[CCSD(T)//PBE0-D3(BJ)] gas-phase reaction Al(N(CH3)2)3 → AlH(N(CH3)2)2 + CH3NCH2 (remark: the same calculation in ωB97M-V missed its lab check on main-group barriers): one-step enthalpy of activation, 298 K = 184.6 kJ/mol
[ωB97M(2)//PBE0-D3(BJ)] gas-phase reaction TaCl5 + H2 → TaHCl4 + HCl (remark: not checked against measurements): single-step enthalpy of the transition state relative to separated reactants at 298 K = 116.9 kJ/mol